Task: estimate the a fit to the RPA's screening (on r2SCAN's bands) result for ScAlSe₃ [Pnma].
Answer: inverse screening length 1.18 Å⁻¹

Task: estimate the r2SCAN+rVV10 result for TaW17MoS35 [Cm].
Answer: ρ 7.73 g/cm^3, formation energy with respect to competing phases 76 meV per atom and cohesive energy per atom 5.74 eV atom⁻¹

Q: What does HSE06 give for LaTiSbO<sub>6</sub> [P312] (remark: without LO-TO splitting)?
A: The highest-frequency Γ mode without LO–TO splitting is 695 cm^-1.

Q: What does r2SCAN+rVV10 give for Sr<sub>5</sub>Nb<sub>2</sub>O<sub>10</sub> [Pc]?
A: The G is 52 GPa and the Young's modulus E is 134 GPa.

Task: estimate the r2SCAN result for a (10-11) slab of Ba<sub>5</sub>Nb<sub>3</sub>O<sub>13</sub> [P6<sub>3</sub>/m] (on: anion).
Answer: ΔE_H* (anion site) -2.69 eV

Task: estimate the r2SCAN result for MgCoN [P42/mmc].
Answer: volume per atom 12.2 Å³/atom

Task: estimate the r2SCAN result for YHf2VO8 [I222].
Answer: calculated E<sub>g</sub> (direct) 2.81 eV

Task: estimate the r2SCAN result for Ni<sub>2</sub>VPb [I4/mmm].
Answer: ρ 9.21 g/cm^3, formation energy with respect to competing phases 160 meV per atom, cohesive energy per atom 4.21 eV atom⁻¹ and density of states at the Fermi energy 0.44 per eV per atom